DFT results

Task: estimate the PBEsol ΔSCF on HSE06 geometries result for an O atom (bonded to 2 Si at 1.65 to 1.66 Å with an angle of 121°; 2.8 Å from the defect's centre; 1.0 Å into the amorphous SiO2 from the interface at the Si face (0001) of 4H-SiC) at an O dangling bond (backed by one Si) with F in place of the O (charge 0; 3.3 Å into the amorphous SiO2 from the interface at the Si face (0001) of 4H-SiC) in a stack of 4H-SiC slab with SiO2-covered polar surfaces (remark: atoms' shifts narrowly missed their lab check; one small model of the interface).
Answer: oxygen 1s binding energy minus its average over the interior of the amorphous SiO2 lacking the defect -0.83 eV, initial-state (IS) core-level shift ΔE_IS of O 1s, with the mean binding energy inside the defect-free amorphous SiO2 taken as zero -0.11 eV and final-state relaxation component of the oxygen 1s photoemission shift from the average line inside the amorphous SiO2 before the defect is introduced -0.72 eV

Q: What does r2SCAN ΔSCF give for an O atom (neighbours Zn at 1.94 Å (which has 3 O), Zn at 2.06 Å (3 O), In at 2.20 Å (5 O), In at 2.21 Å (5 O); 2.78 Å from the defect) at an O vacancy (charge +2; the missing O was bonded to 1 In and 3 Zn; nearest metals In at 2.0 Å, Zn at 2.0 Å, Zn at 2.3 Å, Zn at 3.1 Å and Zn at 3.2 Å) in reduced-density amorphous InGaZnO4 (ρ = 4.75 g cm⁻³) (remark: not checked against measurements; a learned potential made the glass; without the cell's charged background, about 0.2 eV higher per unit of positive charge)?
A: The O 1s BE shift vs. mean O BE of the defect-free film is 0.45 eV.

Task: estimate the PBEsol ΔSCF on r2SCAN+rVV10 geometries result for an O atom (bonded to H and C; donating an H bond to O) of intact adsorbed CF3COOH on clean α-Al2O3(0001) surface (coverage = 0.73/nm2) (remark: not checked against measurements; at best metastable, as a reacted form is lower; a bond of the surface opens).
Answer: BE(O 1s) − BE(O 1s of O bonded to H and C in gaseous CF3COOH) -3.98 eV

Q: What does HSE06 ΔSCF on r2SCAN+rVV10 geometries give for an O atom (bonded to C, and to Hf of the surface; O-C 1.17 Å, O-surface Hf 2.48 Å; one of 2 alike) of intact adsorbed Mo(CO)6 on bare monoclinic HfO2(-111) (coverage 0.76 per nm²) (remark: not checked against measurements)?
A: The core-level O 1s binding-energy shift (relative to O bonded to C in gaseous hexacarbonylmolybdenum) is -1.74 eV.

Task: estimate the r2SCAN ΔSCF result for a Na–S defect pair (Na(Zn)–S(O)) in ZnO (charge +3, atom: O with 1 S at 1.63 Å, 2 Zn at 2.13 to 2.15 Å and 1 Na at 2.29 Å, 1.5 Å from the defect) (remark: such values missed their lab check).
Answer: O 1s binding energy shift with respect to the pristine bulk 2.70 eV, O 1s initial-state CLS vs. defect-free bulk 2.54 eV and final-state contribution to the O 1s core-level shift relative to the perfect crystal 0.16 eV

Q: What does PBEsol ΔSCF on r2SCAN+rVV10 geometries give for an O atom (bonded to S, and to Si of the surface; one of 2 alike) of intact adsorbed SO2 on clean CoSi2(111) with the surface stacking sequence Si/Co/Si (coverage = 0.91/nm2) (remark: not checked against measurements)?
A: The chemical shift of the oxygen 1s binding energy relative to oxygen bonded to sulfur in SO2 vapour, corrected by adding the work function of the adsorbate-free surface is -3.41 eV.

Task: estimate the HSE06 ΔSCF result for an O atom (bonded to 2 Si at 1.65 Å with an angle of 147°; 4.2 Å from the defect's centre; 0.2 Å into the Si0.75Ge0.25 from the interface) at interstitial H (charge -1; 0.2 Å into the amorphous SiO2 from the interface) in a stack of SiO2/strained-Si0.75Ge0.25(001) (in-plane lattice constant of Si) (remark: atoms' shifts narrowly missed their lab check; one small model of the interface; the alloy is an ordered stand-in).
Answer: O 1s binding energy shift with respect to the same atom without the defect -0.39 eV

Task: estimate the LAK ΔSCF on r2SCAN geometries result for an O atom (neighbours Ga at 1.82 Å (which has 4 O), Ga at 1.84 Å (5 O), Ga at 1.90 Å (4 O); 2.58 Å from the defect) at interstitial H (charge -1; as H on metal; nearest metals Ga at 1.6 Å, Ga at 2.5 Å, Ga at 2.8 Å, Ga at 3.0 Å and Ga at 3.3 Å) in amorphous Ga-Zn-O with Ga:Zn = 5:1 (remark: not checked against measurements; a learned potential made the glass; usually not the lowest form at this charge; without the cell's charged background, about 0.2 eV higher per unit of positive charge).
Answer: O 1s BE shift vs. mean O BE of the defect-free film -0.52 eV

Q: What does HSE06 ΔSCF give for an O atom (bonded to 2 Si at 1.59 to 1.66 Å with an angle of 134°; 3.4 Å from the defect's centre; 1.5 Å into the amorphous SiO2 from the interface) at a Ge dangling bond (backed by two Si and one Ge) (charge -1; 0.3 Å into the Si0.5Ge0.5 from the interface) in a stack of SiO2 film on a relaxed Si0.5Ge0.5(001) substrate (remark: atoms' shifts narrowly missed their lab check; one small model of the interface; the alloy is an ordered stand-in)?
A: The O 1s binding energy shift with respect to the same atom without the defect is -0.79 eV.

Q: What does r2SCAN ΔSCF on HSE06 geometries give for an O atom (bonded to 2 Si at 1.61 to 1.62 Å with an angle of 158°; 3.3 Å from the defect's centre; 0.7 Å into the amorphous SiO2 from the interface) at an N dangling bond (backed by two Si) with O in place of the N (charge 0; 1.9 Å into the amorphous SiO2 from the interface) in a stack of nitrided SiO2 on Si(001) (remark: atoms' shifts narrowly missed their lab check; one small model of the interface)?
A: The O 1s binding energy shift with respect to the same atom without the defect is -0.14 eV.

Q: What does r2SCAN ΔSCF give for an O atom (neighbours In at 2.09 Å (which has 6 O), In at 2.11 Å (6 O), In at 2.24 Å (5 O), In at 2.26 Å (6 O); 3.19 Å from the defect) at an O vacancy (charge +2; the missing O was bonded to 1 In and 2 Ga; nearest metals Ga at 1.9 Å, In at 2.5 Å, Ga at 2.7 Å, In at 3.4 Å and Ga at 3.5 Å) in amorphous In-Ga-O with In:Ga = 1:1 (remark: not checked against measurements; a learned potential made the glass; includes a lasting rearrangement of the glass; without the cell's charged background, about 0.2 eV higher per unit of positive charge)?
A: The O 1s BE shift vs. mean O BE of the defect-free film is 0.07 eV.

Q: What does HSE06 ΔSCF on r2SCAN geometries give for an O atom (neighbours In at 2.03 Å (which has 4 O), In at 2.09 Å (5 O), In at 2.17 Å (5 O); 3.52 Å from the defect) at interstitial H (charge -1; as H on metal; nearest metals In at 1.8 Å, In at 2.0 Å, In at 3.1 Å, In at 3.4 Å and In at 3.4 Å) in amorphous In2O3 (remark: not checked against measurements; a learned potential made the glass; usually not the lowest form at this charge; includes a lasting rearrangement of the glass; without the cell's charged background, about 0.2 eV higher per unit of positive charge)?
A: The O 1s BE shift vs. mean O BE of the defect-free film is -0.25 eV.

Q: What does r2SCAN ΔSCF on r2SCAN+rVV10 geometries give for an O atom (in C4H13N2OZr; bonded to H and Zr; accepting an H bond from O) of the adsorbed product of the step O-Zr(NMe2)3* + H2O → O-Zr(NMe2)2(OH)* + HNMe2 (earlier: Zr(NMe2)4 binds at O-H and loses NMe2 as HNMe2) on α-cristobalite SiO2(101) with 4.9 Q³ silanols/nm² (coverage = 0.61/nm2) (remark: not checked against measurements; the product may have lower forms)?
A: The O 1s CLS relative to O coordinated to 2 H in an isolated H2O molecule is -2.53 eV, the initial-state component of the O 1s binding energy shift with respect to O coordinated by 2 H atoms in gaseous H2O is 0.20 eV and the O 1s BE shift due to final-state effects, referenced to O with 2 bonded H neighbors in H2O vapor is -2.73 eV.

Task: estimate the LAK ΔSCF on r2SCAN geometries result for an O atom (neighbours Zn at 1.92 Å (which has 4 O), In at 2.13 Å (5 O), Ga at 2.16 Å (4 O), In at 2.21 Å (6 O); 2.45 Å from the defect) at an O vacancy (charge 0; the missing O was bonded to 2 Ga and 1 Zn; nearest metals Ga at 1.6 Å, Ga at 1.6 Å, Zn at 2.4 Å, Zn at 3.2 Å and Zn at 3.6 Å) in amorphous oxide with a metal composition of In:Ga:Zn = 1:1:2 (remark: not checked against measurements; a learned potential made the glass).
Answer: O 1s BE shift vs. mean O BE of the defect-free film 0.25 eV

Task: estimate the HSE06 ΔSCF on r2SCAN geometries result for an O atom (neighbours In at 2.09 Å (which has 6 O), In at 2.09 Å (6 O), In at 2.19 Å (6 O); 2.58 Å from the defect) at interstitial H (charge -1; as H on metal; nearest metals Ga at 1.5 Å, In at 2.3 Å, In at 2.5 Å, In at 3.3 Å and Ga at 3.4 Å) in amorphous In-Ga-O with In:Ga = 3:1 (remark: not checked against measurements; a learned potential made the glass; usually not the lowest form at this charge; includes a lasting rearrangement of the glass; without the cell's charged background, about 0.2 eV higher per unit of positive charge).
Answer: O 1s BE shift vs. mean O BE of the defect-free film -1.00 eV

Task: estimate the LAK ΔSCF on r2SCAN geometries result for an O atom (neighbours Zn at 1.96 Å (which has 4 O), Zn at 1.98 Å (4 O), In at 2.25 Å (5 O), In at 2.29 Å (6 O); 2.46 Å from the defect) at interstitial H (charge -1; as H on metal; nearest metals Zn at 1.6 Å, In at 2.1 Å, Ga at 2.7 Å, Zn at 2.8 Å and In at 3.2 Å) in amorphous oxide with a metal composition of In:Ga:Zn = 2:1:1 (remark: not checked against measurements; a learned potential made the glass; usually not the lowest form at this charge; without the cell's charged background, about 0.2 eV higher per unit of positive charge).
Answer: O 1s BE shift vs. mean O BE of the defect-free film -0.36 eV

Task: estimate the LAK ΔSCF on r2SCAN geometries result for an O atom (bonded to 1 Hf at 1.93 Å, 1 Ti at 2.00 Å and 1 La at 2.18 Å; bonded to the added La; 1.9 Å into the monoclinic HfO2(010) from the electrode's outer plane) at La on Hf's site (2.8 Å into the monoclinic HfO2(010) from the electrode's outer plane) in a stack of m-HfO2(010) with TiN(001) top and bottom electrodes (remark: atoms' shifts narrowly missed their lab check; one small model of the interface; the stack has a lower, rebuilt form).
Answer: O 1s binding energy shift with respect to the same atom without the defect -0.71 eV

Q: What does LAK ΔSCF on r2SCAN geometries give for an O atom (bonded to 4 Hf at 2.12 to 2.29 Å; 4.1 Å into the amorphous HfO2 from the electrode's outer plane) in a stack of amorphous HfO2 between TaN(001) electrodes (remark: atoms' shifts narrowly missed their lab check; one small model of the interface; the shift's zero is unsure by a few tenths of an eV)?
A: The O 1s core-level shift with respect to the mean binding energy in a-HfO2 3–5.5 Å from the metal is 0.20 eV.

Q: What does r2SCAN ΔSCF give for an O atom (of a hydroxyl; neighbours Zn at 1.98 Å (which has 5 O), Ga at 2.02 Å (5 O); H at 0.964 Å; 0.96 Å from the defect) at interstitial H (charge -1; as a hydroxyl; nearest metals Zn at 2.5 Å, Ga at 2.5 Å, In at 2.6 Å, Zn at 2.6 Å and Zn at 2.9 Å) in amorphous In-Ga-Zn oxide (In:Ga:Zn = 1:3:6) (remark: a learned potential made the glass; metals trap two of the electrons, and in HSE06 such forms are almost never as stable as charge +1; includes a lasting rearrangement of the glass; without the cell's charged background, about 0.2 eV higher per unit of positive charge)?
A: The O 1s BE shift vs. mean O BE of the defect-free film is 0.55 eV.

Task: estimate the r2SCAN ΔSCF on r2SCAN+rVV10 geometries result for an O atom (in C9H10O3Ru; bonded to C, and to Ru of the surface) of reacted tricarbonyl(2,3-dimethylbutadiene)ruthenium (split into C8H10O2Ru (on Ru) and CO (on Ru)) on adsorbate-free Ru (0001) facet (coverage = 0.99/nm2) (remark: not checked against measurements; other products may be lower).
Answer: E_B(O 1s) + φ(adsorbate-free surface) − E_B(O 1s of gaseous Ru(dmbd)(CO)3, site bonded to C) -3.50 eV, initial-state part of the O 1s shift (relative to O bonded to C in gaseous Ru(dmbd)(CO)3, after adding the adsorbate-free surface's work function) -0.32 eV and final-state (screening) part of the O 1s shift (relative to O bonded to C in gaseous Ru(dmbd)(CO)3, after adding the adsorbate-free surface's work function) -3.18 eV

Q: What does HSE06 ΔSCF on r2SCAN geometries give for an O atom (of a hydroxyl; neighbours In at 2.12 Å (which has 5 O), Zn at 2.24 Å (5 O), In at 2.28 Å (6 O); H at 1.009 Å; 1.01 Å from the defect) at interstitial H (charge +1; as a hydroxyl; nearest metals Zn at 2.5 Å, In at 2.7 Å, In at 2.7 Å, In at 2.7 Å and Zn at 2.9 Å) in amorphous oxide with a metal composition of In:Ga:Zn = 2:1:3 (remark: a learned potential made the glass; includes a lasting rearrangement of the glass; without the cell's charged background, about 0.2 eV higher per unit of positive charge)?
A: The O 1s BE shift vs. mean O BE of the defect-free film is 1.19 eV.

Task: estimate the PBEsol ΔSCF on r2SCAN+rVV10 geometries result for an O atom (bonded to H and C, and to Rh of the surface; donating an H bond to O) of intact adsorbed acetylacetone (enol) on adsorbate-free Rh (111) facet (coverage = 1.01/nm2) (remark: not checked against measurements).
Answer: core-level O 1s binding-energy shift (relative to O bonded to H and C in gaseous Hacac, after adding the adsorbate-free surface's work function) -1.20 eV

Q: What does r2SCAN ΔSCF on HSE06 geometries give for the mean line of the regular O atoms inside the amorphous SiO2 on the channel's lower face in a stack of Hf0.5Zr0.5O2-on-SiO2 dielectric stack on the (001) surface of silicon (remark: one small model of the interface; includes this model's interface dipole)?
A: The ΔBE(O 1s) vs. the interior mean of the a-SiO2 on the channel's top surface is -0.01 eV.

Task: estimate the r2SCAN ΔSCF result for an O–vacancy defect pair (O(Se)–V(Se)) in 2H-WSe2 (2H polytype, at the measured lattice, charge 0, atom: O with 3 W at 2.05 Å, part of the defect) (remark: such values missed their lab check).
Answer: O 1s binding energy minus that of oxygen substituting for selenium in charge state 0 -0.01 eV, initial-state contribution to the O 1s core-level shift relative to substitutional O on the Se site in charge state 0 -0.02 eV and O 1s XPS shift due to final-state effects (referenced to oxygen substituting for selenium in the 0 charge state) 0.01 eV

Task: estimate the LAK ΔSCF on r2SCAN geometries result for a random atom in amorphous oxide with a metal composition of In:Ga:Zn = 1:3:2 (in the absence of defects) (remark: not checked against measurements; a learned potential made the glass).
Answer: highest of 48 site-resolved oxygen 1s binding-energy shifts, with the oxygen mean in the defect-free film taken as zero 0.95 eV, 1-sigma scatter of the oxygen 1s core-electron binding energy shift (ΔCEBE) across 48 sites 0.43 eV, O 1s core-level binding energy shift relative to the O average in the defect-free film, averaged over the 12 sites bonded to 2 Ga and 1 Zn 0.20 eV, mean shift in O 1s core-electron binding energy (ΔCEBE) across the 6 sites whose first coordination shell is 3 Ga, measured from the O average in the defect-free film 0.46 eV, O 1s core-level binding energy shift relative to the O average in the defect-free film, averaged over the 3 sites bonded to 2 In and 1 Ga -0.51 eV and O 1s core-level binding energy shift relative to the O average in the defect-free film, averaged over the 6 sites bonded to 1 In and 2 Ga 0.13 eV

Task: estimate the LAK ΔSCF on r2SCAN geometries result for an O atom (of a hydroxyl; neighbours Ga at 1.92 Å (which has 5 O), Zn at 1.94 Å (5 O); H at 0.988 Å; 0.99 Å from the defect) at an O vacancy holding two H (charge +2; as one H on metal and a hydroxyl; the missing O was bonded to 2 In and 1 Ga; nearest metals In at 2.1 Å, In at 2.4 Å, Ga at 2.4 Å, Ga at 3.2 Å and Zn at 3.5 Å) in amorphous oxide with a metal composition of In:Ga:Zn = 3:1:2 (remark: a learned potential made the glass; without the cell's charged background, about 0.2 eV higher per unit of positive charge).
Answer: O 1s BE shift vs. mean O BE of the defect-free film 1.44 eV

Task: estimate the HSE06 ΔSCF on r2SCAN geometries result for a Cl–O defect pair (Cl(O)–O(i)) in m-ZrO2 (charge -1, on the O site with 3 Zr at 2.05 to 2.16 Å, atom: O with 3 Zr at 2.12 to 2.19 Å, 4 O at 2.39 to 2.65 Å and 1 Cl at 2.64 Å, part of the defect) (remark: such values missed their lab check).
Answer: O 1s core-level binding energy shift relative to the average over O sites in the perfect crystal -1.14 eV

Q: What does HSE06 ΔSCF give for an O atom (bonded to 2 Si at 1.62 to 1.69 Å with an angle of 140°; 3.4 Å from the defect's centre; 1.0 Å into the amorphous SiO2 from the Si0.75Ge0.25/SiO2 interface at the channel's upper face) at a Si dangling bond (backed by two Si and one Ge) (charge -1; 0.1 Å into the Si0.75Ge0.25 from the Si0.75Ge0.25/SiO2 interface at the channel's upper face) in a stack of HfO2/SiO2 gate stack on Si0.75Ge0.25(001) biaxially strained to Si (remark: atoms' shifts narrowly missed their lab check; one small model of the interface; the alloy is an ordered stand-in)?
A: The O 1s CLS vs. the average BE in the interior of the defect-free a-SiO2 layer atop the channel is -1.22 eV.

Q: What does r2SCAN ΔSCF on r2SCAN+rVV10 geometries give for an O atom (in O3Ru; bonded to Ru, and to 2 Si of the surface; one of 2 alike) of reacted RuO4 (split into O2Ru (on Si) and 2 × O (on Si)) on H-terminated Si(100)-(2×1) (one H per dimer atom) (coverage = 0.85/nm2) (remark: not checked against measurements; other products may be lower)?
A: The O 1s binding energy shift relative to O bonded to Ru in gas-phase RuO4 is -3.04 eV, the O 1s BE shift, initial-state part (reference: O bonded to Ru in gas-phase RuO4) is -1.47 eV and the final-state contribution to the O 1s core-level shift relative to O bonded to Ru in gas-phase RuO4 is -1.57 eV.

Q: What does HSE06 ΔSCF on r2SCAN geometries give for an O atom (neighbours Zn at 2.01 Å (which has 4 O), Zn at 2.02 Å (4 O), In at 2.07 Å (4 O), Zn at 2.13 Å (5 O); 2.55 Å from the defect) at an O vacancy (charge 0; the missing O was bonded to 3 In and 2 Zn; nearest metals In at 1.5 Å, Zn at 2.2 Å, Zn at 2.3 Å, In at 2.6 Å and In at 2.6 Å) in amorphous In-Zn-O with In:Zn = 1:5 (remark: not checked against measurements; a learned potential made the glass)?
A: The O 1s BE shift vs. mean O BE of the defect-free film is 0.32 eV.

Q: What does PBEsol ΔSCF on HSE06 geometries give for an O atom (bonded to 2 Si at 1.62 to 1.73 Å with an angle of 153°; 1.7 Å from the defect's centre; at the Si/SiO2 interface at the channel's upper face) at a Si dangling bond (backed by two Si and one O) (charge -1; 0.2 Å into the Si from the Si/SiO2 interface at the channel's upper face) in a stack of La-doped HfO2/SiO2 on Si(001) (remark: atoms' shifts narrowly missed their lab check; one small model of the interface)?
A: The O 1s CLS vs. the average BE in the interior of the defect-free a-SiO2 layer atop the channel is -2.02 eV, the initial-state part of the O 1s shift (relative to the mean line inside the amorphous SiO2 on the channel's upper face without the defect) is -0.75 eV and the final-state (screening) part of the O 1s shift (relative to the mean line inside the amorphous SiO2 on the channel's upper face without the defect) is -1.27 eV.

Q: What does PBEsol ΔSCF on HSE06 geometries give for an O atom (bonded to 4 Al at 1.82 to 2.12 Å; 3.9 Å into the amorphous Al2O3 from the interface) in a stack of a-ZrO2 on a-Al2O3 (remark: atoms' shifts narrowly missed their lab check; one small model of the interface; includes this model's interface dipole)?
A: The O 1s CLS vs. mean BE inside a-ZrO2 is 1.44 eV, the initial-state ΔBE(O 1s) vs. mean line in the a-ZrO2 interior is 0.36 eV and the total minus initial-state O 1s core-level shift (both relative to the mean line inside the amorphous ZrO2) is 1.08 eV.